DFT results

hexagonal FeNbSe4 (No. 187) (+0.75% uniaxial deformation along [11-20]) was studied in DFT-LDA, where its density of states within about 0.2 eV of the Fermi energy equals 0.723 states/eV per atom, its spin polarization around the Fermi energy equals -16.98 % and its maximum spin magnetic moment on a single atom equals 1.492 μB.